{"compound": "BaFeSO6", "space_group": "P312, #149", "method": "rSCAN", "magnetic moment [μB per atom]": 0.2}
{"compound": "Rh4NiCu5", "space_group": "P3m1, #156", "system": "+1% biaxial strain in (0001), no Poisson relaxation", "method": "DFT-r2SCAN", "magnetic moment [μB per atom]": 0.1}